First-principles data

* a-InGaZnO4 at a low density of 4.75 g/cm³, nearest metal to an H on metal at an O vacancy holding one H (charge +1): LAK on r²SCAN geometries (remark: such values missed their lab check; a learned potential made the glass; some sites include a lasting rearrangement of the glass) mean abs(C_Q) of ⁷¹Ga for 12 sites with Ga as that atom 16.5 MHz, lowest absolute value of e²qQ/h (C_Q) for ⁷¹Ga among 12 such sites occupied by gallium 8.1 MHz, highest gallium-71 quadrupolar coupling magnitude C_Q across 12 sites where the atom is gallium 22.1 MHz, 1σ width of the distribution of ⁷¹Ga quadrupolar coupling magnitudes C_Q over 12 sites where that atom is gallium 4.2 MHz
* β-Si3N4(0001) surface with 6.0 OH/nm² and 6.0 NH/nm², ordered monolayer of the aminosilane C16H37NSi (O-H* + R-SiMe2(NMe2) → O-SiMe2R* + HNMe2, R = dodecyl), 2 molecules/nm², 1 per cell: optB88-vdW on rev-vdW-DF2 geometries (remark: not checked against measurements) reaction energy per molecule relative to the uncoated surface and gas-phase molecules (negative = favorable) -2.12 eV
* Ru(0001) (clean surface), reaction HfCp(NMe2)3 → Hf(C5H5)(NMe2)2* + NMe2* (HfCp(NMe2)3 = (cyclopentadienyl)tris(dimethylamido)hafnium) at a full inhibitor layer of HCOOH (bound by HCOOH → CHO2* + ½ H2; 7.6 per nm²), less one molecule per cell,, in-plane cell area 1.57 nm²: optB88-vdW//r²SCAN+rVV10 (remark: not checked against measurements; an unconfirmed saddle; the inhibitors move aside, over an unknown barrier) apparent barrier (transition state vs. separated reactants) 0.99 eV, E_a from the adsorbed state 2.19 eV, transition-state destabilization by the inhibitor (positive if raised), inhibited minus uninhibited surface at their respective best sites 2.69 eV
* α-cristobalite SiO2(101) with 4.9 single silanols per nm², O atom (in C3H9O3Si; bonded to 2 O) of the adsorbed product of the step O-SiMe3* + O3 → O-SiMe2(OOOMe)* (earlier: SiMe3(NMe2) binds at O-H and loses NMe2 as HNMe2), coverage 0.61 per nm²: HSE06 ΔSCF on r²SCAN+rVV10 geometries (remark: its lab check passed, but had no case like this; the product may have lower forms; less sure, as electrons probably drifted into a level that the hole pulls down) O 1s XPS binding energy referred to the vacuum level of the surface before adsorption and calibrated to a single measured peak 541.17 eV, oxygen 1s core-electron binding energy shift (ΔCEBE) from the same level in the substrate 3.22 eV